Calculated properties

crystal, system, method, remark, result
"thermal ALD of NiSi on Ni/Si-terminated NiSi(111) from Ni(iPr-amd)2, then SiH3CH3", "doses: 10 Pa for 2 s then 100 Pa for 10 s, with 5 s purges, iPr-amd: N,N'-diisopropylacetamidinate", a mean-field microkinetic model on optB88-vdW//rev-vdW-DF2 (worse than guessing on published processes), "this model missed its lab check; growth from the precursor alone may be false; the precursor already loosens a ligand as it lands; the model has no sink for the precursor's carbon, so any that stays limits growth; no growth of NiSi, with solid C favoured; that may be false, as this functional puts deposition too far uphill; not yet steady", net Ni growth per cycle at 100 °C 0.0054 atoms/nm²; net Si growth per cycle at 100 °C 0.00 atoms/nm²; net Ni growth per cycle at 300 °C 0.0078 atoms/nm²; net Si growth per cycle at 300 °C 0.011 atoms/nm²
"thermal ALD of Ni2Si on Ni-terminated δ-Ni2Si(100) (axes b < a < c) from NiCp(NO), then SiCl4, then H2", "doses: 10 Pa for 2 s then 100 Pa for 10 s then 100 Pa for 10 s, with 5 s purges", a mean-field microkinetic model on rev-vdW-DF2 (worse than guessing on published processes), "this model missed its lab check; the precursor already loosens a ligand as it lands; the model has no sink for the precursor's carbon, so any that stays limits growth; self-limited growth", net Ni growth per cycle at 300 °C 5.3 atoms/nm²; net Si growth per cycle at 300 °C 1.8 atoms/nm²
"thermal ALD of NiSi2 on Si-terminated NiSi2(111) from NiCp(NO), then SiH4, then H2", "doses: 10 Pa for 2 s then 100 Pa for 10 s then 100 Pa for 10 s, with 5 s purges", a mean-field microkinetic model on RPBE//rev-vdW-DF2 (worse than guessing on published processes), "this model missed its lab check; growth from the precursor alone may be false; the model has no sink for the precursor's carbon, so any that stays limits growth; saturation is unsure, as dense layers rebuild the surface; no growth of NiSi2; that may be false, as this functional puts deposition too far uphill", net Ni growth per cycle at 100 °C 0.00 atoms/nm²; net Si growth per cycle at 100 °C 0.00 atoms/nm²